Computed values

crystal	case	theory	remark	impurity segregation energy at its preferred segregation site, relative to its preferred site in bulk molybdenum (negative if bound) [eV]
Zn at the Σ11 (113)[1-10] symmetric tilt grain boundary in bcc Mo	1.01 solute atoms per nm²	RPBE	the same calculation in r2SCAN missed its lab check	-0.54